Simulation summary

- Zn₂Cr₂O₇ [C2/c]: r2SCAN+U Zn 3d partial density of states at the Fermi level per eV per Zn atom 0.005, Cr 3d partial density of states at the Fermi level per eV per Cr atom 0.11, O 2p partial density of states at the Fermi level per eV per O atom 0.029
- Ca₂CuZn₂Sb₃ [P6₃/mmc]: r2SCAN+rVV10 Ca 3d partial density of states at the Fermi level per eV per Ca atom 0.003, Cu 3d partial density of states at the Fermi level per eV per Cu atom 0.007, Zn 3d partial density of states at the Fermi level per eV per Zn atom 0.00, Sb 5s partial density of states at the Fermi level per eV per Sb atom 0.001, Sb 5p partial density of states at the Fermi level per eV per Sb atom 0.013
- Mg₅AuGa₄ [P4/mmm]: r²SCAN Au 5d partial density of states at the Fermi level per eV per Au atom 0.049, Ga 4s partial density of states at the Fermi level per eV per Ga atom 0.11, Ga 4p partial density of states at the Fermi level per eV per Ga atom 0.44
- SmAsS [Pnma]: r²SCAN Sm 5d partial density of states at the Fermi level per eV per Sm atom 0.006, As 4s partial density of states at the Fermi level per eV per As atom 0.003, As 4p partial density of states at the Fermi level per eV per As atom 0.008, S 3p partial density of states at the Fermi level per eV per S atom 0.001
- Sc₃AgO [Pm3̄m]: r²SCAN Sc 3d partial density of states at the Fermi level per eV per Sc atom 0.93, Ag 4d partial density of states at the Fermi level per eV per Ag atom 0.064, O 2p partial density of states at the Fermi level per eV per O atom 0.005
- La8SnBi5 [I-4]: r2SCAN+rVV10 La 5d partial density of states at the Fermi level per eV per La atom 0.92, La 4f partial density of states at the Fermi level per eV per La atom 0.084, Sn 5s partial density of states at the Fermi level per eV per Sn atom 0.007, Sn 5p partial density of states at the Fermi level per eV per Sn atom 0.16, Bi 6s partial density of states at the Fermi level per eV per Bi atom 0.007, Bi 6p partial density of states at the Fermi level per eV per Bi atom 0.10
- Y₃Ni₂Al₆ [Im3̄m]: r²SCAN Y 4d partial density of states at the Fermi level per eV per Y atom 0.47, Ni 3d partial density of states at the Fermi level per eV per Ni atom 0.20, Al 3p partial density of states at the Fermi level per eV per Al atom 0.15
- Sc4RuCu2Zn [R-3m]: r²SCAN Sc 3d partial density of states at the Fermi level per eV per Sc atom 0.74, Ru 4d partial density of states at the Fermi level per eV per Ru atom 0.29, Cu 3d partial density of states at the Fermi level per eV per Cu atom 0.15, Zn 3d partial density of states at the Fermi level per eV per Zn atom 0.013